Simulation summary

We ran PBE+D3(BJ) on HfSnS4 [C2/m] and found that its formation energy is -1.07 eV/atom.